DFT results

* In4NSb2As in Pm: DFT (r2SCAN) DOS near E_F (about ±0.4 eV) 0.111 states/eV per atom, highest phonon frequency at q = 0 for the cell used in the calculation 479.0 1/cm, ΔH_mix relative to In4NSb3 (Pmm2) and In4NAs3 (Pmm2) 0.871 meV atom⁻¹
* Ni2CuAl in Fmmm: DFT (PBEsol) DOS near E_F (about ±0.4 eV) 0.404 states/eV per atom